Within r²SCAN+rVV10 shifted to the HSE06 gap, FrHgCl2 in I4mm, #107 is found to have a long-wavelength index of refraction of 2.39, a high-frequency relative permittivity of 5.69, an index of refraction at 589 nm of 2.30, a long-wavelength refractive-index anisotropy of 0.350, a Δn(589 nm) of 0.157 and a direct absorption onset at α = 1 μm⁻¹ of 0.92 eV. cubic perovskite RbHgF3 was studied in r²SCAN shifted to the HSE06 gap, where its long-wavelength index of refraction equals 1.61, its high-frequency relative permittivity equals 2.59, its index of refraction at 589 nm equals 1.63, its direct absorption onset at α = 1 μm⁻¹ equals 5.16 eV, its computed E_onset − Eg equals 2.83 eV and its direct absorption onset at α = 10 μm⁻¹ equals 5.38 eV. K3NaSi4 in P2_1/c, #14 was studied in r²SCAN shifted to the HSE06 gap, where its long-wavelength index of refraction equals 2.62, its high-frequency relative permittivity equals 6.85, its index of refraction at 589 nm equals 3.36, its long-wavelength refractive-index anisotropy equals 0.025, its Δn(589 nm) equals 0.207 and its direct absorption onset at α = 1 μm⁻¹ equals 2.01 eV. Within r²SCAN shifted to the HSE06 gap, Mg4B6O12Se in I-43m, #217 is found to have a long-wavelength index of refraction of 1.70, a high-frequency relative permittivity of 2.89, an index of refraction at 589 nm of 1.72, an Abbe's number of 60, a direct absorption onset at α = 1 μm⁻¹ of 6.84 eV and a computed E_onset − Eg of 0.01 eV. Within r²SCAN shifted to the HSE06 gap, zinc-blende AlP is found to have a long-wavelength index of refraction of 2.71, a high-frequency relative permittivity of 7.36, an index of refraction at 589 nm of 2.90, a direct absorption onset at α = 1 μm⁻¹ of 4.21 eV, a computed E_onset − Eg of 1.92 eV and a direct absorption onset at α = 10 μm⁻¹ of 4.33 eV. When it is measured, the refractive index is 2.97 (at the band gap energy) and the electronic permittivity is 7.4 (cubic). Within r²SCAN+rVV10 shifted to the HSE06 gap, Ba3MnThS6 in R-3c is found to have a long-wavelength index of refraction of 2.32, a high-frequency relative permittivity of 5.36, an index of refraction at 589 nm of 2.43, a long-wavelength refractive-index anisotropy of 0.095, a Δn(589 nm) of 0.122 and an Abbe's number of 14. P4O7 in P2_1/c, #14 was studied in r²SCAN+rVV10 shifted to the HSE06 gap, where its long-wavelength index of refraction equals 1.74, its high-frequency relative permittivity equals 3.03, its index of refraction at 589 nm equals 1.77, its long-wavelength refractive-index anisotropy equals 0.050, its Δn(589 nm) equals 0.054 and its Abbe's number equals 38. Within r²SCAN shifted to the HSE06 gap, Eu5Ru2O12 in C2/m, #12 is found to have a long-wavelength index of refraction of 2.42, a high-frequency relative permittivity of 5.85, an index of refraction at 589 nm of 3.01, a long-wavelength refractive-index anisotropy of 0.238, a Δn(589 nm) of 0.513 and a direct absorption onset at α = 1 μm⁻¹ of 2.12 eV.